Calculations on Au2 Ba1 P2 Sr1 (I4̄m2) with PBEsol (remark: doubtful: it relaxed to a cell whose proportions differ from the given one's by over 8%) yield a V/N of 23.6 Å^3/atom.
With r2SCAN+D3(BJ)-ATM, we obtain for NaTaN2 (I-42d) a V/N of 15.4 Å^3/atom.
With HSE06+D3, we obtain for Al1 Ga1 In2 S2 Se2 (Cm) (remark: doubtful: it relaxed to a cell whose proportions differ from the given one's by over 8%) a V/N of 25.8 Å^3/atom.
With LDA, we obtain for Li2YLuS4 (I-4m2) a V/N of 18.7 Å^3/atom.